Calculated properties

## Er1 Nb1 O4 (I-4m2, no. 119)
DFT (PBEsol) results
spin polarisation of the electronic states near the Fermi level: -100 %
largest single-site spin moment (m$_{max}$): 2.854 Bohr magnetons

## Mn3Co6Ga2Sn (P-3m1)
RPBE results
remark: doubtful: the average over energy may be far from the value at the Fermi level itself, and can even change the other way
spin polarisation of the electronic states near the Fermi level: 58.57 %